Zr2BS MAX phase (0001) surface by the study of adsorption in HSE06 (starting from r²SCAN's structures) -> HSE06-calculated hydrogen adsorption energy ΔE_H -1.09 eV